Calculations on the N_{O}-F_{O} associate in baddeleyite (ZrO₂) (charge +1, spin 1/2, on the O site with 3 Zr at a mean 2.09 Å and the O site with 3 Zr at a mean 2.09 Å, about C1 symmetry, nucleus: Zr with 5 O at 2.05 to 2.22 Å, 1 N at 2.13 Å and 1 F at 2.35 Å, 2.13 Å from the atom with the most spin) with DD-PBE0 on HSE06 geometries (remark: this charge is never the stable one; the isotropic part is numerically unsure by about 3 MHz; the isotropic part lacks core polarization) yield an isotropic component of the ⁹¹Zr hyperfine tensor of 14.2 MHz.
With DD-PBE0 on HSE06 geometries, we obtain for Sc on Hf's site in HfZrO4 (Pc) (polar orthorhombic phase, Hf and Zr in alternate (001) planes, charge +1, spin 1, about C1 symmetry, nucleus: Zr with 7 O at 2.10 to 2.24 Å, 2.16 Å from the atom with the most spin) (remark: a lower, rearranged state exists; the isotropic part is numerically unsure by about 3 MHz; the isotropic part lacks core polarization) an isotropic component of the ⁹¹Zr hyperfine tensor of 5.98 MHz.
With PBEsol on HSE06 geometries, we obtain for the Zr_{Hf}-Y_{Hf} associate in polar orthorhombic HfO₂ (Pca2₁) (charge 0, spin 1/2, about C1 symmetry, nucleus: Zr with 7 O at 2.04 to 2.25 Å, part of the defect, 4.38 Å from the atom with the most spin) (remark: the isotropic part is numerically unsure by about 3 MHz; the electron may be partly the host's own; the isotropic part lacks core polarization) an isotropic component of the ⁹¹Zr hyperfine tensor of 0.48 MHz.